{"formula": "Mg3Sn2", "sg": "R-3c", "xc": "r²SCAN", "average Bader charge of Mg [e]": 1.50, "average Bader charge of Sn [e]": -2.24}
{"formula": "In4Ga", "sg": "P4/nbm", "xc": "r²SCAN", "average Bader charge of In [e]": 0.10, "average Bader charge of Ga [e]": -0.39}
{"formula": "Eu(OH)Cl", "sg": "P63mc", "xc": "r²SCAN", "average Bader charge of Eu [e]": 1.61, "average Bader charge of O [e]": -1.35, "average Bader charge of H [e]": 0.56, "average Bader charge of Cl [e]": -0.82}
{"formula": "Fe2CoZnC", "sg": "C2/m", "xc": "r²SCAN", "average Bader charge of Fe [e]": 0.54, "average Bader charge of Co [e]": 0.29, "average Bader charge of Zn [e]": 0.03, "average Bader charge of C [e]": -1.39}
{"formula": "Li6CuB4O10", "sg": "P-1", "xc": "r2SCAN+U", "average Bader charge of Li [e]": 0.90, "average Bader charge of Cu [e]": 1.23, "average Bader charge of B [e]": 2.41, "average Bader charge of O [e]": -1.63}
{"formula": "C24H24N4O4Si", "sg": "P-1", "xc": "r2SCAN+rVV10", "average Bader charge of N [e]": -1.59, "average Bader charge of H [e]": 0.06, "average Bader charge of Si [e]": 3.30, "average Bader charge of C [e]": 0.29, "average Bader charge of O [e]": -1.31}
{"formula": "BiMgF5", "sg": "P21/c", "xc": "r²SCAN", "average Bader charge of Bi [e]": 2.27, "average Bader charge of Mg [e]": 1.80, "average Bader charge of F [e]": -0.81}
{"formula": "Ti2NbSi6", "sg": "C222", "xc": "r²SCAN", "average Bader charge of Ti [e]": 1.28, "average Bader charge of Nb [e]": 0.87, "average Bader charge of Si [e]": -0.57}
{"formula": "FeNi2RhN", "sg": "P4/mmm", "xc": "r²SCAN", "average Bader charge of Fe [e]": 0.93, "average Bader charge of Ni [e]": 0.44, "average Bader charge of Rh [e]": -0.48, "average Bader charge of N [e]": -1.33}
{"formula": "PaRhIn5", "sg": "P4/mmm", "xc": "r²SCAN", "average Bader charge of Pa [e]": 1.30, "average Bader charge of Rh [e]": -0.98, "average Bader charge of In [e]": -0.06}
{"formula": "Zr3Au2Al", "sg": "P4/mmm", "xc": "r²SCAN", "average Bader charge of Zr [e]": 1.15, "average Bader charge of Au [e]": -1.32, "average Bader charge of Al [e]": -0.82}
{"formula": "Nb3Ni20B6", "sg": "Fm-3m", "xc": "r²SCAN", "average Bader charge of Nb [e]": 1.39, "average Bader charge of Ni [e]": -0.11, "average Bader charge of B [e]": -0.32}
{"formula": "Ni3Nb(PO4)4", "sg": "Pm", "xc": "r2SCAN+U", "average Bader charge of Ni [e]": 1.48, "average Bader charge of Nb [e]": 2.92, "average Bader charge of P [e]": 3.86, "average Bader charge of O [e]": -1.42}
{"formula": "Ca2Ni4GeSi", "sg": "P-3m1", "xc": "r²SCAN", "average Bader charge of Ca [e]": 1.40, "average Bader charge of Ni [e]": -0.56, "average Bader charge of Ge [e]": -0.38, "average Bader charge of Si [e]": -0.18}
{"formula": "Ba2PaO3N", "sg": "Immm", "xc": "r²SCAN", "average Bader charge of Ba [e]": 1.53, "average Bader charge of Pa [e]": 2.73, "average Bader charge of O [e]": -1.38, "average Bader charge of N [e]": -1.64}
{"formula": "Ba2Sn2S5", "sg": "C2/m", "xc": "r2SCAN+rVV10", "average Bader charge of Ba [e]": 1.52, "average Bader charge of Sn [e]": 1.27, "average Bader charge of S [e]": -1.11}
{"formula": "CaLa4S5", "sg": "I4/m", "xc": "r2SCAN+rVV10", "average Bader charge of Ca [e]": 1.46, "average Bader charge of La [e]": 1.59, "average Bader charge of S [e]": -1.56}
{"formula": "CaSc2S4", "sg": "Fd-3m", "xc": "r²SCAN", "average Bader charge of Ca [e]": 1.53, "average Bader charge of Sc [e]": 1.91, "average Bader charge of S [e]": -1.34}
{"formula": "Ca5Zn4Al", "sg": "P4/mmm", "xc": "r²SCAN", "average Bader charge of Ca [e]": 1.29, "average Bader charge of Zn [e]": -1.28, "average Bader charge of Al [e]": -1.32}
{"formula": "Co8RuS8", "sg": "Fm-3m", "xc": "r²SCAN", "average Bader charge of Co [e]": 0.53, "average Bader charge of Ru [e]": 0.65, "average Bader charge of S [e]": -0.61}
{"formula": "K2AgSrCl5", "sg": "Cmc21", "xc": "r2SCAN+rVV10", "average Bader charge of K [e]": 0.86, "average Bader charge of Ag [e]": 0.54, "average Bader charge of Sr [e]": 1.61, "average Bader charge of Cl [e]": -0.78}
{"formula": "Rb2ZnAsH", "sg": "P21/m", "xc": "r2SCAN+rVV10", "average Bader charge of Rb [e]": 0.75, "average Bader charge of Zn [e]": 0.37, "average Bader charge of As [e]": -1.30, "average Bader charge of H [e]": -0.57}
{"formula": "CaNiGeN", "sg": "P4/nmm", "xc": "r²SCAN", "average Bader charge of Ca [e]": 1.49, "average Bader charge of Ni [e]": -0.18, "average Bader charge of Ge [e]": 0.45, "average Bader charge of N [e]": -1.75}
{"formula": "Ca2Rh3GaGe4", "sg": "P-4m2", "xc": "r²SCAN", "average Bader charge of Ca [e]": 1.42, "average Bader charge of Rh [e]": -0.90, "average Bader charge of Ga [e]": 0.19, "average Bader charge of Ge [e]": -0.09}
{"formula": "Rb3NaCr2O8", "sg": "P-3m1", "xc": "r²SCAN", "average Bader charge of Rb [e]": 0.88, "average Bader charge of Na [e]": 0.90, "average Bader charge of Cr [e]": 2.16, "average Bader charge of O [e]": -0.98}
{"formula": "CaHf(AsO4)2", "sg": "I-4m2", "xc": "r²SCAN", "average Bader charge of Ca [e]": 1.63, "average Bader charge of Hf [e]": 2.83, "average Bader charge of As [e]": 2.85, "average Bader charge of O [e]": -1.27}
{"formula": "MnTeS2", "sg": "P2/m", "xc": "r2SCAN+rVV10", "average Bader charge of Mn [e]": 1.33, "average Bader charge of Te [e]": 0.08, "average Bader charge of S [e]": -0.70}
{"formula": "Ba3Pd4In2", "sg": "C2/m", "xc": "r²SCAN", "average Bader charge of Ba [e]": 1.21, "average Bader charge of Pd [e]": -0.97, "average Bader charge of In [e]": 0.13}
{"formula": "Ca8Pt2Au3", "sg": "Cmmm", "xc": "r²SCAN", "average Bader charge of Ca [e]": 1.31, "average Bader charge of Pt [e]": -2.49, "average Bader charge of Au [e]": -1.83}
{"formula": "AgPd4Se8", "sg": "F-43m", "xc": "r²SCAN", "average Bader charge of Ag [e]": 0.32, "average Bader charge of Pd [e]": 0.33, "average Bader charge of Se [e]": -0.20}
{"formula": "YCoRuGa2", "sg": "I-4m2", "xc": "r²SCAN", "average Bader charge of Y [e]": 1.79, "average Bader charge of Co [e]": -0.42, "average Bader charge of Ru [e]": -0.94, "average Bader charge of Ga [e]": -0.22}
{"formula": "Ba2RhPt3Sn4", "sg": "P-4m2", "xc": "r²SCAN", "average Bader charge of Ba [e]": 1.31, "average Bader charge of Rh [e]": -0.71, "average Bader charge of Pt [e]": -1.26, "average Bader charge of Sn [e]": 0.47}